{"formula": "SiO2 (amorphous, OH coverage 4.1 nm⁻²)", "case": "reaction O-H* + O-Y(MeCp)2* → (O)2Y(MeCp)* + MeCpH (later ligand exchange; following O-H* + Y(MeCp)3 → O-Y(MeCp)2* + MeCpH; the grafted Y is bonded to one O and one OH of the surface), 1.45 nm² cell", "xc": "rev-vdW-DF2//r2SCAN+rVV10", "remark": "r2SCAN+rVV10 missed its lab check on barriers; one patch of a glass that a learned potential made", "E_a from the initial state of the path [eV]": 0.66, "transition-state energy relative to the adsorbed products [eV]": 0.67}